First-principles data

When TiHfO4 (orthorhombic, Pbcn) is measured, the optical gap is 3.42 eV (nanostructure, nanocrystalline sputtered film, allowed indirect transition, optical transmission). TiHfO$_4$ (I4$_1$md, no. 109) (biaxially strained by +2.25% in the (001) plane) was studied in GW (G0W0 from PBE), where its computed energy gap equals 3.91 eV.

ZrPbCl$_6$ (Pmma, no. 51) was studied in r2SCAN (remark: doubtful: it includes the strain energy of another functional's geometry), where its E$_f$ equals -1.50 eV atom⁻¹.